Calculated properties

gas-phase reaction Rh(iPr-amd)(cod) + NH3 → Rh(NH2)(cod) + HiPr-amd, cod: 1,5-cyclooctadiene, iPr-amd: N,N'-diisopropylacetamidinato by ωB97M(2)//PBE0-D3(BJ) (remark: not checked against measurements; the saddle lies below the separated products; the barrier from the reactants' complex may be much higher) → activation enthalpy at 298 K (one step, from separated reactants) 12.7 kJ/mol
TaN [P-62m, #189], interstitial H diffusion, tunneling neglected, along the fastest direction [001] by PBEsol + harmonic transition-state theory on rescaled r²SCAN geometries and vibrations (remark: not checked against measurements) → log10 of the diffusivity in m²/s (100 °C) -35.6, log10 of the diffusivity in m²/s (400 °C) -22.3, log10 of the diffusivity in m²/s (800 °C) -16.1, activation energy of diffusion (Arrhenius slope at 400 °C) 2.22 eV, log10 of the diffusion prefactor D0 in m²/s (400 °C) -5.6